Calculated properties

[hybrid DFT (HSE06)] Ag2TeBr6 in #14: computed Eg^dir = 2.74 eV, computed fundamental gap including spin–orbit effects = 2.51 eV
[r2SCAN, against HSE06's band edges] Li2TaNbO6 in R3, Li on Ta's site: donor level below the CBM = 3.36 eV, acceptor ionisation energy (EA − EV) = 1.99 eV, depth of the deepest CTL from the closest band edge = 1.99 eV
[DFT (r2SCAN)] ZrOsGe in #189, (11-21) slab (remark: on the OsGe side of (11−21), next to Zr): r2SCAN H2* dissociation barrier = 0.15 eV, r²SCAN transition state energy for dissociative chemisorption of H2 = -0.10 eV
[r2SCAN+rVV10] Th3P4-type La3Se4: bulk modulus B = 73 GPa
[DFT (r2SCAN)] Pt5Ge2 in #15: mean atomic volume = 16 Å^3/atom
[DFT (r2SCAN)] Y7InV8O32 in #82: bulk modulus B = 156 GPa
[HSE06 with spin-orbit coupling where it matters, averaged at 300 K, over all directions] SrSn3Se4 in #166, carriers: holes: average effective mass of holes with the HSE06 hybrid functional = 0.17 m0
[DFT (r2SCAN)] Ag2MgSnSe4 in I-42m: bulk modulus B = 49 GPa
[r2SCAN+rVV10] InNbTeO5(TeO3) in #29, (010) slab: specific surface energy = 1.1 J/m^2
[r2SCAN+rVV10] Fr3Sb2Cl9 in #62: heat of formation = -1.7 eV atom⁻¹
[r2SCAN+rVV10] ScSbS3 in #11, Vac_Sb^×, Sb-rich: formation energy = 1.7 eV
[r2SCAN+rVV10] Pd5PbSe2 in I4/mmm, (001) surface: specific surface energy = 0.3 J/m^2
[hybrid DFT (HSE06)] La3U2O10 in #12: mean atomic volume = 14 Å^3/atom
[DFT (r2SCAN)] Ta3WRu in #63: mean atomic volume = 17 Å^3/atom
[DFT (r2SCAN)] Mn6Co5Ge in #44: net transport spin polarization along the majority-spin direction = 100 %, ħω_p (minimum over directions) = 2.19 eV, intraband plasma frequency maximised over crystal directions = 2.68 eV, ρλ product = 26.1 10⁻¹⁶ Ω m², ρ0λ along the optimal transport axis = 22.8 10⁻¹⁶ Ω m², resistivity–mean free path product along the least favorable axis = 29.7 10⁻¹⁶ Ω m²
[DFT (r2SCAN)] NaHf4N5 in Immm, (105) surface: specific surface energy = 1.5 J/m^2